First-principles data

Within r²SCAN, intermetallic YPt4In4 (space group No. 194) is found to have a volume of 20.1 Å³/atom.
palladium beryllium tin arsenide (PdBe16Sn15As32) (space group No. 81) was studied in r²SCAN, where its heat of formation equals -0.23 eV atom⁻¹.
Within RPBE, the (110) surface of PrIr2Zn4 (space group P42/mnm) is found to have a RPBE-calculated hydrogen adsorption energy ΔE_H* of -0.44 eV.
gallium aluminum oxide (Ga2Al4O9) (space group No. 12) was studied in the study of doping limits (r²SCAN, against HSE06's band edges), where its p-type doping limit relative to the valence band maximum equals 0.56 eV and its n-type dopability limit below the conduction-band minimum (CBM) equals 0.72 eV.
intermetallic Rh3CuZn4 (space group No. 139) was studied in RPBE (remark: −0.67 eV on another face), where its RPBE adsorption energy difference ΔE_H − ΔE_OH equals -0.46 eV.
Within r²SCAN, the (100) surface of MoZnAl2 (space group I4/mmm) is found to have a surface energy σ of 2.15 J/m².
Within r²SCAN+rVV10, the (010) surface of K3Bi2 (space group C2/c) is found to have a surface energy σ of 0.30 J/m².
erbium sulfide (Er5S7) (space group No. 12) was studied in r²SCAN, where its G equals 44 GPa and its elastic modulus (E) equals 114 GPa.
The (110) surface of potassium mercury oxide (K2HgO2) (space group No. 139) was studied in band alignment in G0W0 (on r²SCAN's bands), where its G₀W₀ ionisation potential (IP) equals 5.68 eV and its depth of the G0W0 conduction band minimum below the vacuum level at the most stable surface equals 1.42 eV.
Ta5Al3C (space group P63/mcm) (compare: mixture) was studied in RPBE, where its volume V from the Hammer–Hansen–Nørskov functional (RPBE) equals 15.88 Å³/atom and its energy of formation E_f at the RPBE level equals -0.340 eV atom⁻¹.
Within GGA-PBEsol, a (20-21)-oriented NiAs-type scandium monotelluride surface (space group No. 194) is found to have a surface energy σ of 0.82 J/m².
Interstitial He in ZrIrGe (space group Pnma) was studied in r²SCAN, where its binding energy for single-He insertion equals -2.85 eV, its excess volume of the cell with one added He atom over the pristine cell equals 6.0 Å3 and its total magnetic moment of the cell with one extra He atom relative to the pristine cell equals 0.00 μB.
Within r²SCAN, calcium beryllium nitride (Ca2BeN2) (space group No. 139) is found to have a bulk modulus B_0 of 93 GPa.
Within r²SCAN, a (10-12)-oriented intermetallic SmAuPb surface (space group No. 186) (different surface termination) is found to have a surface energy σ of 0.95 J/m².
Within HSE, NbBr4Cl (space group No. 2) is found to have a theoretical energy gap of 2.50 eV.
Within r²SCAN, UZrC2 (space group R-3m) is found to have a volume of 14.3 Å³/atom.
Within r²SCAN+rVV10, Zn2TeSe (space group P-4m2) is found to have a heat of formation of -0.66 eV atom⁻¹.
Within r²SCAN, a (101)-oriented intermetallic TaBe12 surface (space group No. 139) is found to have a surface energy σ of 2.41 J/m².
Within HSE, COF2 (space group No. 113) is found to have a theoretical energy gap of 8.74 eV.
copper indium selenide (CuIn3Se5) (space group No. 20) was studied in HSE, where its volume equals 27.5 Å³/atom.
intermetallic Cu5Al3 (space group No. 65) was studied in r²SCAN, where its density ρ equals 6.64 g/cm3, its energy relative to the most stable decomposition products equals 12 meV per atom, its atomisation energy per atom equals 4.00 eV atom⁻¹ and its N(E_F) equals 0.18 per eV per atom.
Within r²SCAN, a neutral Se-site vacancy in potassium silver tin selenide (K3AgSn3Se8) (space group No. 125) (Se-rich regime) is found to have a ΔE_f of 1.04 eV.
Within HSE, PtBe8Ge7As16 (space group I-4) is found to have a theoretical energy gap of 0.00 eV.
bismuth nickel molybdenum oxide (Bi16Ni7MoO48) (space group No. 12) was studied in r²SCAN+U, where its G equals 67 GPa and its elastic modulus (E) equals 173 GPa.